Computed values

* LuOI (space group P4/nmm, No. 129), on the lattice of LaOI: DD-r2SCANH theoretical band gap 4.88 eV